Simulation summary

(100) CrP surface [I4₁md], 9.0 Å thin film by r2SCAN meta-GGA (remark: doubtful) => electron work function 4.59 eV
SrCu2Sn [P63/mmc], (11-20) surface, 8.8 Å film by r2SCAN meta-GGA => electron work function 3.59 eV
(100) Al₄CoGe₂Sc₂ surface [I4/mmm], 8.0 Å thin film by DFT (PBEsol) => electron work function 4.24 eV
(110) HfIn₃Sc₂ surface [P4/mmm], 6.7 Å thin film by HSE12s => electron work function 3.95 eV
TaPd [P4/nmm], (110) surface, 4.6 Å film by HSE06 hybrid DFT => electron work function 4.20 eV
(001) CoCu₂ surface [I4/mmm], 5.5 Å thin film by r2SCAN meta-GGA => electron work function 4.68 eV
(101̄0) GeSi₂Ti₃Zr₃ surface [P6̄2m], 18.2 Å thin film by r2SCAN meta-GGA => electron work function 3.61 eV
AgCu₂Mg, (100)-oriented film, t_film ≈ 10 Å, surface ∥ parent {110}_tet by DFT (PBEsol) => electron work function 4.01 eV
Sc5Ir4In [P4/mmm], (101) surface, 9.2 Å film by vdW-DF3-opt1 => electron work function 3.88 eV
Zr3CoAl3Sn2 [P-62m], (10-10) surface, 12.1 Å film by HSEsol => electron work function 3.83 eV
AlInPd₂, (110)-oriented film, ~9 Å thick by DFT-LDA => electron work function 4.90 eV
(110) AlIrRuTi surface [F4̄3m], 8.5 Å thin film by DFT (PBEsol) (remark: doubtful) => electron work function 4.65 eV